Relaxed structures from a DFT study of Rh(hfac) adsorbed on Rh(100)

They can include metastable forms and reference structures, such as a clean host or a free molecule. Learned potentials proposed many of the starting structures, and made any amorphous part.

A slab (C5F6HO2Rh126), relaxed in rev-vdW-DF2 with the first 75 atoms held:
140
Lattice="13.4753 0 0 0 13.4753 0 0 0 25" pbc="T T F"
Rh 0 0 6
Rh 2.695 0 6
Rh 5.39 0 6
Rh 8.085 0 6
Rh 10.78 0 6
Rh 0 2.695 6
Rh 2.695 2.695 6
Rh 5.39 2.695 6
Rh 8.085 2.695 6
Rh 10.78 2.695 6
Rh 0 5.39 6
Rh 2.695 5.39 6
Rh 5.39 5.39 6
Rh 8.085 5.39 6
Rh 10.78 5.39 6
Rh 0 8.085 6
Rh 2.695 8.085 6
Rh 5.39 8.085 6
Rh 8.085 8.085 6
Rh 10.78 8.085 6
Rh 0 10.78 6
Rh 2.695 10.78 6
Rh 5.39 10.78 6
Rh 8.085 10.78 6
Rh 10.78 10.78 6
Rh 1.348 1.348 7.906
Rh 4.043 1.348 7.906
Rh 6.738 1.348 7.906
Rh 9.433 1.348 7.906
Rh 12.128 1.348 7.906
Rh 1.348 4.043 7.906
Rh 4.043 4.043 7.906
Rh 6.738 4.043 7.906
Rh 9.433 4.043 7.906
Rh 12.128 4.043 7.906
Rh 1.348 6.738 7.906
Rh 4.043 6.738 7.906
Rh 6.738 6.738 7.906
Rh 9.433 6.738 7.906
Rh 12.128 6.738 7.906
Rh 1.348 9.433 7.906
Rh 4.043 9.433 7.906
Rh 6.738 9.433 7.906
Rh 9.433 9.433 7.906
Rh 12.128 9.433 7.906
Rh 1.348 12.128 7.906
Rh 4.043 12.128 7.906
Rh 6.738 12.128 7.906
Rh 9.433 12.128 7.906
Rh 12.128 12.128 7.906
Rh 0 0 9.811
Rh 2.695 0 9.811
Rh 5.39 0 9.811
Rh 8.085 0 9.811
Rh 10.78 0 9.811
Rh 0 2.695 9.811
Rh 2.695 2.695 9.811
Rh 5.39 2.695 9.811
Rh 8.085 2.695 9.811
Rh 10.78 2.695 9.811
Rh 0 5.39 9.811
Rh 2.695 5.39 9.811
Rh 5.39 5.39 9.811
Rh 8.085 5.39 9.811
Rh 10.78 5.39 9.811
Rh 0 8.085 9.811
Rh 2.695 8.085 9.811
Rh 5.39 8.085 9.811
Rh 8.085 8.085 9.811
Rh 10.78 8.085 9.811
Rh 0 10.78 9.811
Rh 2.695 10.78 9.811
Rh 5.39 10.78 9.811
Rh 8.085 10.78 9.811
Rh 10.78 10.78 9.811
Rh 4.038 1.347 11.722
Rh 6.739 1.346 11.72
Rh 12.123 1.343 11.746
Rh 9.446 1.354 11.736
Rh 1.329 4.042 11.747
Rh 4.036 4.043 11.719
Rh 6.731 4.04 11.717
Rh 1.351 6.747 11.717
Rh 4.045 6.745 11.725
Rh 6.731 6.737 11.724
Rh 9.436 6.73 11.745
Rh 12.117 6.73 11.745
Rh 1.367 9.45 11.693
Rh 4.051 9.437 11.726
Rh 6.74 9.432 11.727
Rh 9.437 9.42 11.727
Rh 12.133 9.43 11.717
Rh 1.35 12.14 11.722
Rh 4.046 12.129 11.727
Rh 6.737 12.125 11.725
Rh 9.433 12.12 11.718
Rh 12.129 12.126 11.725
Rh 1.332 1.368 11.75
Rh 9.448 4.048 11.761
Rh 12.114 4.04 11.759
Rh 8.064 2.67 13.536
Rh 2.694 5.392 13.545
Rh 5.369 5.389 13.548
Rh 8.032 5.397 13.542
Rh 2.691 8.098 13.544
Rh 0.014 10.768 13.54
Rh 10.779 10.755 13.548
Rh 10.767 13.423 13.546
Rh 8.082 13.465 13.547
Rh 2.702 0.002 13.552
Rh 5.392 0.004 13.552
Rh 0.018 2.71 13.631
Rh 2.717 2.696 13.558
Rh 5.388 2.696 13.552
Rh 0.025 5.422 13.571
Rh 0.048 8.144 13.601
Rh 5.39 8.086 13.558
Rh 8.089 8.097 13.55
Rh 10.788 8.093 13.601
Rh 2.696 10.784 13.552
Rh 5.394 10.779 13.554
Rh 8.09 10.78 13.554
Rh 0.017 13.446 13.554
Rh 10.749 2.626 13.733
Rh 10.625 5.308 13.808
Rh 12.174 6.748 15.208
O 13.008 3.033 15.58
C 11.788 2.549 15.734
C 10.578 3.33 15.771
C 10.534 4.803 15.93
F 8.108 4.696 16.149
F 12.777 0.405 16.242
H 9.7 2.803 16.161
F 10.6 0.555 16.443
O 11.578 5.437 16.518
C 11.763 1.25 16.56
F 9.084 6.606 16.602
C 9.251 5.271 16.65
F 11.91 1.562 17.867
F 9.304 4.913 17.954

A slab (C5F6HO2Rh126), relaxed in rev-vdW-DF2 with the first 75 atoms held:
140
Lattice="13.4753 0 0 0 13.4753 0 0 0 25" pbc="T T F"
Rh 0 0 6
Rh 2.695 0 6
Rh 5.39 0 6
Rh 8.085 0 6
Rh 10.78 0 6
Rh 0 2.695 6
Rh 2.695 2.695 6
Rh 5.39 2.695 6
Rh 8.085 2.695 6
Rh 10.78 2.695 6
Rh 0 5.39 6
Rh 2.695 5.39 6
Rh 5.39 5.39 6
Rh 8.085 5.39 6
Rh 10.78 5.39 6
Rh 0 8.085 6
Rh 2.695 8.085 6
Rh 5.39 8.085 6
Rh 8.085 8.085 6
Rh 10.78 8.085 6
Rh 0 10.78 6
Rh 2.695 10.78 6
Rh 5.39 10.78 6
Rh 8.085 10.78 6
Rh 10.78 10.78 6
Rh 1.348 1.348 7.906
Rh 4.043 1.348 7.906
Rh 6.738 1.348 7.906
Rh 9.433 1.348 7.906
Rh 12.128 1.348 7.906
Rh 1.348 4.043 7.906
Rh 4.043 4.043 7.906
Rh 6.738 4.043 7.906
Rh 9.433 4.043 7.906
Rh 12.128 4.043 7.906
Rh 1.348 6.738 7.906
Rh 4.043 6.738 7.906
Rh 6.738 6.738 7.906
Rh 9.433 6.738 7.906
Rh 12.128 6.738 7.906
Rh 1.348 9.433 7.906
Rh 4.043 9.433 7.906
Rh 6.738 9.433 7.906
Rh 9.433 9.433 7.906
Rh 12.128 9.433 7.906
Rh 1.348 12.128 7.906
Rh 4.043 12.128 7.906
Rh 6.738 12.128 7.906
Rh 9.433 12.128 7.906
Rh 12.128 12.128 7.906
Rh 0 0 9.811
Rh 2.695 0 9.811
Rh 5.39 0 9.811
Rh 8.085 0 9.811
Rh 10.78 0 9.811
Rh 0 2.695 9.811
Rh 2.695 2.695 9.811
Rh 5.39 2.695 9.811
Rh 8.085 2.695 9.811
Rh 10.78 2.695 9.811
Rh 0 5.39 9.811
Rh 2.695 5.39 9.811
Rh 5.39 5.39 9.811
Rh 8.085 5.39 9.811
Rh 10.78 5.39 9.811
Rh 0 8.085 9.811
Rh 2.695 8.085 9.811
Rh 5.39 8.085 9.811
Rh 8.085 8.085 9.811
Rh 10.78 8.085 9.811
Rh 0 10.78 9.811
Rh 2.695 10.78 9.811
Rh 5.39 10.78 9.811
Rh 8.085 10.78 9.811
Rh 10.78 10.78 9.811
Rh 1.359 1.338 11.742
Rh 6.726 1.338 11.742
Rh 9.429 1.349 11.725
Rh 12.132 1.349 11.725
Rh 4.043 1.35 11.746
Rh 1.348 4.042 11.725
Rh 4.043 4.043 11.726
Rh 6.737 4.042 11.725
Rh 9.433 4.042 11.728
Rh 12.127 4.042 11.728
Rh 1.345 6.738 11.721
Rh 4.043 6.744 11.723
Rh 6.741 6.738 11.721
Rh 9.434 6.735 11.726
Rh 12.127 6.735 11.726
Rh 1.358 9.433 11.737
Rh 6.727 9.433 11.738
Rh 9.436 9.425 11.72
Rh 12.124 9.425 11.72
Rh 1.352 12.129 11.736
Rh 4.042 12.136 11.736
Rh 6.733 12.129 11.736
Rh 9.435 12.13 11.717
Rh 12.125 12.13 11.717
Rh 4.043 9.458 11.757
Rh 8.124 10.771 13.532
Rh 10.78 10.78 13.55
Rh 13.436 10.771 13.531
Rh 8.111 0.007 13.553
Rh 13.449 0.007 13.553
Rh 0.001 2.7 13.552
Rh 2.693 2.72 13.555
Rh 5.392 2.72 13.555
Rh 8.084 2.7 13.552
Rh 10.78 2.691 13.554
Rh 0.002 5.389 13.554
Rh 2.689 5.401 13.551
Rh 5.396 5.401 13.551
Rh 8.084 5.389 13.554
Rh 10.78 5.391 13.554
Rh 0.002 8.069 13.552
Rh 2.698 8.05 13.616
Rh 5.388 8.05 13.616
Rh 8.083 8.069 13.552
Rh 10.78 8.083 13.556
Rh 2.585 10.781 13.647
Rh 5.5 10.782 13.647
Rh 10.78 13.474 13.55
Rh 2.659 0.012 13.673
Rh 5.425 0.012 13.671
Rh 4.042 9.483 15.231
O 2.578 11.365 15.615
O 5.501 11.369 15.614
C 4.037 13.365 15.606
C 2.736 12.703 15.654
C 5.341 12.707 15.652
H 4.037 0.901 16.018
F 0.452 12.964 16.349
F 7.624 12.972 16.35
F 1.775 1.209 16.64
F 6.296 1.214 16.639
C 1.729 13.33 16.63
C 6.346 13.336 16.63
F 1.99 12.909 17.892
F 6.084 12.914 17.891

A slab (C5F6HO2Rh126), relaxed in rev-vdW-DF2 with the first 75 atoms held:
140
Lattice="13.4753 0 0 0 13.4753 0 0 0 25" pbc="T T F"
Rh 0 0 6
Rh 2.695 0 6
Rh 5.39 0 6
Rh 8.085 0 6
Rh 10.78 0 6
Rh 0 2.695 6
Rh 2.695 2.695 6
Rh 5.39 2.695 6
Rh 8.085 2.695 6
Rh 10.78 2.695 6
Rh 0 5.39 6
Rh 2.695 5.39 6
Rh 5.39 5.39 6
Rh 8.085 5.39 6
Rh 10.78 5.39 6
Rh 0 8.085 6
Rh 2.695 8.085 6
Rh 5.39 8.085 6
Rh 8.085 8.085 6
Rh 10.78 8.085 6
Rh 0 10.78 6
Rh 2.695 10.78 6
Rh 5.39 10.78 6
Rh 8.085 10.78 6
Rh 10.78 10.78 6
Rh 1.348 1.348 7.906
Rh 4.043 1.348 7.906
Rh 6.738 1.348 7.906
Rh 9.433 1.348 7.906
Rh 12.128 1.348 7.906
Rh 1.348 4.043 7.906
Rh 4.043 4.043 7.906
Rh 6.738 4.043 7.906
Rh 9.433 4.043 7.906
Rh 12.128 4.043 7.906
Rh 1.348 6.738 7.906
Rh 4.043 6.738 7.906
Rh 6.738 6.738 7.906
Rh 9.433 6.738 7.906
Rh 12.128 6.738 7.906
Rh 1.348 9.433 7.906
Rh 4.043 9.433 7.906
Rh 6.738 9.433 7.906
Rh 9.433 9.433 7.906
Rh 12.128 9.433 7.906
Rh 1.348 12.128 7.906
Rh 4.043 12.128 7.906
Rh 6.738 12.128 7.906
Rh 9.433 12.128 7.906
Rh 12.128 12.128 7.906
Rh 0 0 9.811
Rh 2.695 0 9.811
Rh 5.39 0 9.811
Rh 8.085 0 9.811
Rh 10.78 0 9.811
Rh 0 2.695 9.811
Rh 2.695 2.695 9.811
Rh 5.39 2.695 9.811
Rh 8.085 2.695 9.811
Rh 10.78 2.695 9.811
Rh 0 5.39 9.811
Rh 2.695 5.39 9.811
Rh 5.39 5.39 9.811
Rh 8.085 5.39 9.811
Rh 10.78 5.39 9.811
Rh 0 8.085 9.811
Rh 2.695 8.085 9.811
Rh 5.39 8.085 9.811
Rh 8.085 8.085 9.811
Rh 10.78 8.085 9.811
Rh 0 10.78 9.811
Rh 2.695 10.78 9.811
Rh 5.39 10.78 9.811
Rh 8.085 10.78 9.811
Rh 10.78 10.78 9.811
Rh 4.04 1.346 11.717
Rh 6.735 1.347 11.721
Rh 1.349 1.357 11.744
Rh 9.427 1.353 11.732
Rh 4.039 4.044 11.716
Rh 6.732 4.042 11.723
Rh 12.137 4.043 11.739
Rh 1.34 6.723 11.742
Rh 6.736 6.74 11.722
Rh 9.438 6.734 11.733
Rh 4.049 6.753 11.698
Rh 1.355 9.432 11.721
Rh 4.045 9.438 11.725
Rh 6.737 9.435 11.727
Rh 9.428 9.433 11.719
Rh 12.128 9.429 11.719
Rh 1.35 12.123 11.723
Rh 4.044 12.126 11.726
Rh 6.737 12.127 11.727
Rh 9.434 12.135 11.724
Rh 12.129 12.126 11.718
Rh 12.137 1.36 11.756
Rh 1.334 4.037 11.76
Rh 9.434 4.054 11.752
Rh 12.137 6.727 11.758
Rh 2.709 0.001 13.548
Rh 5.376 2.689 13.547
Rh 5.368 5.401 13.545
Rh 8.034 5.397 13.549
Rh 0.006 8.105 13.544
Rh 2.708 8.082 13.546
Rh 10.771 8.124 13.546
Rh 10.782 10.783 13.549
Rh 0.01 13.435 13.539
Rh 10.758 13.457 13.548
Rh 5.39 0.001 13.554
Rh 8.077 0.002 13.551
Rh 2.738 2.67 13.598
Rh 8.051 2.687 13.554
Rh 10.772 2.707 13.604
Rh 2.743 5.431 13.598
Rh 5.388 8.085 13.553
Rh 8.08 8.089 13.552
Rh -0.001 10.772 13.551
Rh 2.695 10.778 13.557
Rh 5.389 10.782 13.554
Rh 8.088 10.782 13.553
Rh 0.072 5.406 13.667
Rh 10.662 5.406 13.663
Rh 13.383 2.568 13.783
Rh 1.454 3.974 15.232
O 12.025 5.54 15.271
C 11.292 3.193 15.603
C 11.093 4.652 15.621
C 12.673 2.656 15.848
F 11.67 0.453 16.149
H 10.497 2.66 16.147
F 0.349 0.644 16.512
O 0.089 3.449 16.505
C 12.647 1.304 16.593
F 9.886 6.492 16.587
F 8.952 4.514 16.68
C 10.138 5.175 16.705
F 12.389 1.51 17.904
F 10.688 4.97 17.927

A slab (C5F6HO2Rh126), relaxed in rev-vdW-DF2 with the first 75 atoms held:
140
Lattice="13.4753 0 0 0 13.4753 0 0 0 25" pbc="T T F"
Rh 0 0 6
Rh 2.695 0 6
Rh 5.39 0 6
Rh 8.085 0 6
Rh 10.78 0 6
Rh 0 2.695 6
Rh 2.695 2.695 6
Rh 5.39 2.695 6
Rh 8.085 2.695 6
Rh 10.78 2.695 6
Rh 0 5.39 6
Rh 2.695 5.39 6
Rh 5.39 5.39 6
Rh 8.085 5.39 6
Rh 10.78 5.39 6
Rh 0 8.085 6
Rh 2.695 8.085 6
Rh 5.39 8.085 6
Rh 8.085 8.085 6
Rh 10.78 8.085 6
Rh 0 10.78 6
Rh 2.695 10.78 6
Rh 5.39 10.78 6
Rh 8.085 10.78 6
Rh 10.78 10.78 6
Rh 1.348 1.348 7.906
Rh 4.043 1.348 7.906
Rh 6.738 1.348 7.906
Rh 9.433 1.348 7.906
Rh 12.128 1.348 7.906
Rh 1.348 4.043 7.906
Rh 4.043 4.043 7.906
Rh 6.738 4.043 7.906
Rh 9.433 4.043 7.906
Rh 12.128 4.043 7.906
Rh 1.348 6.738 7.906
Rh 4.043 6.738 7.906
Rh 6.738 6.738 7.906
Rh 9.433 6.738 7.906
Rh 12.128 6.738 7.906
Rh 1.348 9.433 7.906
Rh 4.043 9.433 7.906
Rh 6.738 9.433 7.906
Rh 9.433 9.433 7.906
Rh 12.128 9.433 7.906
Rh 1.348 12.128 7.906
Rh 4.043 12.128 7.906
Rh 6.738 12.128 7.906
Rh 9.433 12.128 7.906
Rh 12.128 12.128 7.906
Rh 0 0 9.811
Rh 2.695 0 9.811
Rh 5.39 0 9.811
Rh 8.085 0 9.811
Rh 10.78 0 9.811
Rh 0 2.695 9.811
Rh 2.695 2.695 9.811
Rh 5.39 2.695 9.811
Rh 8.085 2.695 9.811
Rh 10.78 2.695 9.811
Rh 0 5.39 9.811
Rh 2.695 5.39 9.811
Rh 5.39 5.39 9.811
Rh 8.085 5.39 9.811
Rh 10.78 5.39 9.811
Rh 0 8.085 9.811
Rh 2.695 8.085 9.811
Rh 5.39 8.085 9.811
Rh 8.085 8.085 9.811
Rh 10.78 8.085 9.811
Rh 0 10.78 9.811
Rh 2.695 10.78 9.811
Rh 5.39 10.78 9.811
Rh 8.085 10.78 9.811
Rh 10.78 10.78 9.811
Rh 1.346 1.341 11.727
Rh 4.043 1.35 11.734
Rh 6.722 1.328 11.713
Rh 12.123 1.339 11.728
Rh 9.413 1.366 11.749
Rh 1.346 4.044 11.724
Rh 6.743 4.04 11.725
Rh 12.125 4.039 11.724
Rh 4.041 4.05 11.725
Rh 9.431 4.057 11.726
Rh 1.359 6.736 11.729
Rh 4.058 6.726 11.746
Rh 9.441 6.744 11.733
Rh 12.134 6.74 11.725
Rh 1.35 9.431 11.731
Rh 4.047 9.424 11.73
Rh 6.74 9.429 11.731
Rh 9.435 9.439 11.731
Rh 12.13 9.434 11.729
Rh 1.346 12.126 11.73
Rh 4.041 12.123 11.725
Rh 6.743 12.126 11.733
Rh 9.441 12.141 11.739
Rh 12.129 12.127 11.725
Rh 6.743 6.727 11.752
Rh 2.671 2.688 13.543
Rh 13.469 2.702 13.548
Rh 10.817 5.392 13.544
Rh 5.389 13.445 13.547
Rh 10.771 0.012 13.64
Rh 5.295 2.67 13.579
Rh 8.028 2.697 13.586
Rh 10.811 2.715 13.573
Rh 0.013 5.393 13.557
Rh 2.699 5.389 13.562
Rh 8.135 5.414 13.627
Rh 0.004 8.083 13.556
Rh 2.703 8.08 13.556
Rh 5.394 8.079 13.564
Rh 8.092 8.103 13.55
Rh 10.789 8.095 13.557
Rh 0.001 10.78 13.557
Rh 2.7 10.778 13.555
Rh 5.391 10.769 13.559
Rh 8.084 10.787 13.557
Rh 10.789 10.794 13.557
Rh 2.691 13.468 13.558
Rh 8.094 13.471 13.615
Rh 13.46 13.471 13.554
Rh 5.464 5.333 13.677
O 6.496 3.065 15.179
Rh 9.418 1.49 15.272
C 6.346 4.409 15.455
C 7.647 5.101 15.698
H 7.541 6.124 16.076
C 8.79 4.415 16.269
O 9.007 3.178 16.42
F 4.178 3.975 16.43
C 5.356 4.608 16.62
F 11.101 4.91 16.682
F 9.735 6.618 16.686
F 5.098 5.925 16.82
C 9.843 5.302 16.984
F 5.885 4.124 17.775
F 9.683 5.175 18.321

A slab (C5F6HO2Rh126), relaxed in rev-vdW-DF2 with the first 75 atoms held:
140
Lattice="13.4753 0 0 0 13.4753 0 0 0 25" pbc="T T F"
Rh 0 0 6
Rh 2.695 0 6
Rh 5.39 0 6
Rh 8.085 0 6
Rh 10.78 0 6
Rh 0 2.695 6
Rh 2.695 2.695 6
Rh 5.39 2.695 6
Rh 8.085 2.695 6
Rh 10.78 2.695 6
Rh 0 5.39 6
Rh 2.695 5.39 6
Rh 5.39 5.39 6
Rh 8.085 5.39 6
Rh 10.78 5.39 6
Rh 0 8.085 6
Rh 2.695 8.085 6
Rh 5.39 8.085 6
Rh 8.085 8.085 6
Rh 10.78 8.085 6
Rh 0 10.78 6
Rh 2.695 10.78 6
Rh 5.39 10.78 6
Rh 8.085 10.78 6
Rh 10.78 10.78 6
Rh 1.348 1.348 7.906
Rh 4.043 1.348 7.906
Rh 6.738 1.348 7.906
Rh 9.433 1.348 7.906
Rh 12.128 1.348 7.906
Rh 1.348 4.043 7.906
Rh 4.043 4.043 7.906
Rh 6.738 4.043 7.906
Rh 9.433 4.043 7.906
Rh 12.128 4.043 7.906
Rh 1.348 6.738 7.906
Rh 4.043 6.738 7.906
Rh 6.738 6.738 7.906
Rh 9.433 6.738 7.906
Rh 12.128 6.738 7.906
Rh 1.348 9.433 7.906
Rh 4.043 9.433 7.906
Rh 6.738 9.433 7.906
Rh 9.433 9.433 7.906
Rh 12.128 9.433 7.906
Rh 1.348 12.128 7.906
Rh 4.043 12.128 7.906
Rh 6.738 12.128 7.906
Rh 9.433 12.128 7.906
Rh 12.128 12.128 7.906
Rh 0 0 9.811
Rh 2.695 0 9.811
Rh 5.39 0 9.811
Rh 8.085 0 9.811
Rh 10.78 0 9.811
Rh 0 2.695 9.811
Rh 2.695 2.695 9.811
Rh 5.39 2.695 9.811
Rh 8.085 2.695 9.811
Rh 10.78 2.695 9.811
Rh 0 5.39 9.811
Rh 2.695 5.39 9.811
Rh 5.39 5.39 9.811
Rh 8.085 5.39 9.811
Rh 10.78 5.39 9.811
Rh 0 8.085 9.811
Rh 2.695 8.085 9.811
Rh 5.39 8.085 9.811
Rh 8.085 8.085 9.811
Rh 10.78 8.085 9.811
Rh 0 10.78 9.811
Rh 2.695 10.78 9.811
Rh 5.39 10.78 9.811
Rh 8.085 10.78 9.811
Rh 10.78 10.78 9.811
Rh 4.038 1.344 11.729
Rh 6.737 1.339 11.725
Rh 12.139 1.35 11.732
Rh 1.342 1.361 11.747
Rh 9.442 1.364 11.736
Rh 1.35 4.041 11.738
Rh 4.046 4.04 11.721
Rh 6.75 4.036 11.729
Rh 12.13 4.039 11.74
Rh 1.34 6.726 11.739
Rh 4.042 6.738 11.723
Rh 6.739 6.736 11.723
Rh 9.443 6.731 11.744
Rh 12.133 6.74 11.736
Rh 1.348 9.431 11.724
Rh 4.042 9.433 11.727
Rh 6.735 9.432 11.726
Rh 9.427 9.43 11.724
Rh 12.127 9.437 11.719
Rh 1.348 12.132 11.725
Rh 4.04 12.127 11.727
Rh 6.731 12.123 11.719
Rh 9.419 12.126 11.717
Rh 12.122 12.133 11.722
Rh 9.45 4.053 11.758
Rh 2.718 5.39 13.548
Rh 10.766 8.121 13.545
Rh 8.076 10.788 13.549
Rh 10.784 10.789 13.545
Rh 13.472 13.448 13.549
Rh 2.718 2.694 13.554
Rh 5.395 2.699 13.551
Rh 8.05 2.693 13.598
Rh 10.783 2.726 13.632
Rh 5.39 5.388 13.556
Rh 8.056 5.391 13.557
Rh 10.768 5.437 13.625
Rh 0.007 8.113 13.55
Rh 2.7 8.086 13.551
Rh 5.391 8.082 13.553
Rh 8.074 8.087 13.557
Rh 0 10.782 13.553
Rh 2.69 10.782 13.554
Rh 5.388 10.778 13.555
Rh 10.779 13.43 13.572
Rh 2.697 13.473 13.557
Rh 5.396 13.465 13.55
Rh 8.057 13.461 13.622
Rh 0.007 2.662 13.68
Rh 0.026 5.429 13.656
Rh 9.466 1.298 15.236
O 11.381 5.49 15.548
O 11.328 2.758 15.615
C 12.672 2.779 15.649
C 13.383 4.061 15.57
C 12.701 5.364 15.623
H 0.912 4.054 15.999
F 12.941 7.646 16.335
F 12.799 0.51 16.42
F 1.192 6.333 16.635
C 13.313 6.369 16.614
F 1.118 1.744 16.665
C 13.24 1.773 16.657
F 12.835 2.1 17.91
F 12.883 6.097 17.869
